{"compound": "Zn4CdMgS6", "space_group": "No. 160", "method": "DFT (r2SCAN)", "computed band gap [eV]": 2.4}
{"compound": "Sn2Hg3Ag3", "space_group": "No. 25", "method": "PBE+D3(BJ)", "computed band gap [eV]": 0.0}
{"compound": "ordered Ti0.5Zr0.5SSe", "space_group": "No. 164", "system": "in the unit cell of HfZrS2Se2", "method": "PBE+D3(BJ)", "computed band gap [eV]": 0.0}
{"compound": "hexagonal close-packed Li", "system": "[11-20], [1-100] shear strain component = +5.4%", "method": "PBE+D3", "remark": "without LO-TO splitting", "highest Γ-point phonon frequency [cm-1]": 345}
{"compound": "TaWCN", "space_group": "P3m1", "method": "optB86b-vdW", "remark": "doubtful", "mean Fermi velocity ⟨vF⟩ [10⁵ m/s]": 4.267}
{"compound": "L21 InCu2Lu", "system": "at 5 GPa", "method": "PET-MAD-S 1.6 (machine-learned potential)", "lowest q = 0 optical phonon frequency ν_opt (minus sign if imaginary) [cm-1]": 133.2}
{"compound": "Al2GaAsSb2", "space_group": "No. 6", "system": "[010], [100] shear strain component = +2.25%", "method": "GW (G0W0@PBEsol)", "computed lowest direct band-gap energy E_dir [eV]": 0.978}
{"compound": "L12 Pt3Ti", "system": "+2.4% biaxial (001) strain at constant perpendicular cell length", "method": "MEAM (force field)", "lowest q = 0 optical phonon frequency ν_opt (minus sign if imaginary) [cm-1]": 108.1}
{"compound": "TaAlO4", "space_group": "No. 60", "system": "biaxial ε∥ = -0.5%, (010) plane", "method": "PET-MAD-S 1.6 (machine-learned potential)", "E_strained − E_unstrained [meV atom⁻¹]": 0.732, "average of the two in-plane principal stresses (tension taken as positive) [GPa]": -2.318}
{"compound": "Al3ScO6", "space_group": "No. 146", "method": "DFT (LDA)", "remark": "doubtful", "hole conductivity effective mass (directional harmonic mean) [m_e]": 1.028}
{"compound": "Ni6MgGe6", "space_group": "No. 191", "method": "DFT (PBE)", "largest single-site spin moment (m_max) [μ_B]": 0.000}
{"compound": "monoclinic NbAlO4", "space_group": "No. 12", "system": "-4.5% biaxial (001) strain at constant perpendicular cell length", "method": "DFT (LDA)", "computed lowest direct band-gap energy E_dir [eV]": 3.767}
{"compound": "C15 Co2Ta", "space_group": "No. 227", "method": "DFT (PBE)", "lattice parameter a [Å]": 6.720, "density ρ [g/cm^3]": 13.08, "average nearest-neighbour interatomic distance [Å]": 2.513, "expt.": "a = 6.72 Å (β, C15 Cu2Mg type, high-temperature phase); Co2Ta (α, MgZn2 type, P63/mmc): density = 12.73 g/cm³ (X-ray density, X-ray diffraction)"}
{"compound": "RuCo2Nb", "space_group": "No. 123", "method": "SevenNet-0 (machine-learned potential)", "C44 [GPa]": 75.88, "Poisson's ratio (Hill)": 0.384, "longitudinal sound velocity vl (polycrystalline) [km s⁻¹]": 5.483, "isotropic aggregate VS [km s⁻¹]": 2.376, "elastic Debye temperature θD [K]": 339.6}
{"compound": "ordered Hf0.5Zr0.5NF", "space_group": "No. 115", "system": "+2% uniaxial deformation along [110]", "method": "DFT (PBEsol)", "lowest q = 0 optical phonon frequency ν_opt (minus sign if imaginary) [cm-1]": 95.79, "average high-frequency dielectric constant": 6.467}
{"compound": "BeHg4Te5", "space_group": "No. 44", "method": "MACE-MPA-0+D3(BJ) (machine-learned potential)", "enthalpy of formation [eV per atom]": -0.1}
{"compound": "PbSi2", "space_group": "C2/m", "system": "+0.8% biaxial strain in the (001) plane", "method": "DFT (PBE)", "electronic DOS in a window of about ±0.2 eV centered on the Fermi energy [states/eV per atom]": 0.089, "E_strained − E_unstrained [meV atom⁻¹]": 1.110, "average of the two in-plane principal stresses (tension taken as positive) [GPa]": 0.834}
{"compound": "Bi2Na2SO3", "space_group": "No. 44", "method": "r²SCAN+D3(BJ)", "lattice parameter a [Å]": 4.649, "lattice parameter b [Å]": 4.720, "cell parameter along the c axis [Å]": 14.33, "density ρ [g/cm^3]": 5.746, "average nearest-neighbour interatomic distance [Å]": 2.331}
{"compound": "CaGaN", "space_group": "P4/nmm", "system": "-0.8% biaxial strain in the (001) plane", "method": "DFT (LDA)", "electronic DOS in a window of about ±0.2 eV centered on the Fermi energy [states/eV per atom]": 0.142, "E_strained − E_unstrained [meV atom⁻¹]": 1.216, "average of the two in-plane principal stresses (tension taken as positive) [GPa]": -1.624}
{"compound": "TiGeSi2O8", "space_group": "No. 44", "method": "DFT (PBEsol)", "computed band gap [eV]": 1.8}
{"compound": "NbVK2O6", "space_group": "No. 225", "method": "DFT (PBEsol)", "density ρ [g/cm^3]": 4.509, "average nearest-neighbour interatomic distance [Å]": 2.072, "lattice parameter a [Å]": 7.767, "⟨dNN⟩ (K site, 12-fold coordination) [Å]": 2.746}
{"compound": "PbSnSeTe", "space_group": "No. 31", "system": "at 1.5 GPa", "method": "rev-vdW-DF2", "longest Sn–neighbour distance in the first coordination sphere [Å]": 2.860, "volumetric strain [%]": -4.696}
{"compound": "tetragonal ZnF2", "method": "mBJ", "hole conductivity effective mass (directional harmonic mean) [m_e]": 2.774}
{"compound": "Ni2InAl3", "space_group": "Fmm2", "method": "MACE-MPA-0 (machine-learned potential)", "enthalpy of formation [eV per atom]": -0.3}
{"compound": "InSn3", "space_group": "No. 221", "method": "MACE-MPA-0 (machine-learned potential)", "remark": "without LO-TO splitting", "highest Γ-point phonon frequency [cm-1]": 97}
{"compound": "GaScBa2O4F2", "space_group": "No. 139", "system": "biaxial ε∥ = +1%, (110) plane", "method": "DFT (LDA)", "strain perpendicular to the (110) plane [%]": -0.745}
{"compound": "PtP2", "space_group": "No. 15", "method": "DFT (r2SCAN)", "⟨dNN⟩ (Pt site, 4-fold coordination) [Å]": 2.334}
{"compound": "Ga3AlAs3P", "space_group": "Pm", "method": "DFT (PBEsol)", "enthalpy of formation [eV per atom]": -0.4}
{"compound": "Heusler AlMn2V", "space_group": "No. 225", "method": "DFT (PBE)", "remark": "doubtful: it includes the strain energy of another functional's geometry", "enthalpy of formation [eV per atom]": -0.3}
{"compound": "InGaY2N4", "space_group": "P-42m", "method": "DFT (PBE)", "computed lowest direct band-gap energy E_dir [eV]": 0.447}
{"compound": "Mg2SSe", "space_group": "P-4m2", "method": "DFT (LDA)", "remark": "doubtful", "hole conductivity effective mass (directional harmonic mean) [m_e]": 0.581}
{"compound": "In2AuCo2", "space_group": "No. 156", "method": "rev-vdW-DF2", "electronic DOS in a window of about ±0.2 eV centered on the Fermi energy [states/eV per atom]": 1.214, "spin polarization around the Fermi energy [%]": -49.07, "largest single-site spin moment (m_max) [μ_B]": 0.688}